Calculated properties

compound  space group  system  measured  theory  remark  result
W2S3Se  P21/m  N substituting for S (site 2 of 3), 16.7% N  -  r²SCAN+D3(BJ)  -  unit-cell parameter a 5.485 Å; cell length b 3.171 Å; cell parameter along the c axis 12.65 Å; mean distance between the dopant and its 3 nearest neighbours 2.013 Å; lattice volume change on a per-atom basis -1.751 %
SrPtCuAl5  Imm2, #44  -  -  DFT-PBEsol  -  incompressibility 87 GPa
(110)-oriented ordered LaSe0.8S0.2 surface  I4/mmm, #139  film thickness 12.0 Å  -  PET-OMAD-S (machine-learned potential)  -  E_surf 0.45 J/m2
Cu4CoSnSiS7  P1, #1  -  -  DFT (r2SCAN)  not the ground state  mass density 4.382 g/cm3; average nearest-neighbour interatomic distance 2.241 Å; unit-cell parameter a 5.312 Å; cell length b 6.466 Å; cell parameter along the c axis 8.359 Å; average bond length from Si to its 4 closest atoms 2.163 Å
alpha-TeO2  -  Ir at the Te position (Ir_Te), Ir doping level: 25%  undoped TeO2 (α, P41212): optical gap 3.75 eV  DFT (r2SCAN)  doubtful: the cells may be in different spin or electronic states, so their differences needn't come from the stated change  computed widest DOS gap near the Fermi level E_F 1.056 eV; computed energy gap between occupied and unoccupied states 0.000 eV
Ti6MoCo5  C2/m  Al substituting for Co (site 2 of 3), 1 in 15  -  r²SCAN+rVV10  -  spin polarization ratio near the Fermi energy 52.54 %; max. atomic spin moment m_s 1.405 μ_B
HfZr2SSe5  P3m1  As substituting for Se (site 3 of 5), 1 in 20  -  HSE06+D3(BJ)  -  computed energy gap between occupied and unoccupied states 0.000 eV
Pd3Ag  Pm-3m  (111) surface, 9.0 Å film  -  vdW-DF-cx  -  computed E_g 0.00 eV
ordered Ta0.5Nb0.5W2Mo  P-4m2, #115  neutral B in an interstitial position (B_i), 32-site supercell  -  HISS  -  mean density of states in a window of roughly ±0.4 eV centred on E_F 0.331 states/eV per atom
(010)-oriented HfNiP surface  Pnma, #62  film thickness 3.7 Å  -  TM  -  mean density of states in a window of roughly ±0.2 eV centred on E_F 0.745 states/eV per atom
YCu2Si2  I4/mmm, #139  -  -  r²SCAN+SOC  -  volume per atom 15.6 Å³ per atom
Sc4Ir2Zn  C2/m, #12  -  -  r²SCAN-L  -  mean density of states in a window of roughly ±0.4 eV centred on E_F 0.687 states/eV per atom
Sc2Se3  P-3m1  sheet, 2 layers  -  rev-vdW-DF2  -  conduction band minimum below the vacuum level 5.16 eV
Hf3Ta2GaC2  Cm, #8  -  -  MACE-MPA-0 (machine-learned potential)  -  volume per atom 16.2 Å³ per atom
Zn3STe2  Imm2, #44  -  -  BEEF-vdW  doubtful: it includes the strain energy of another functional's geometry  E_form -0.57 eV/atom
Ba4In2O  I41/amd, #141  Bi at the In position (Bi_In), substitution level 1/8  -  DFT-PBEsol  -  mean density of states in a window of roughly ±0.4 eV centred on E_F 0.458 states/eV per atom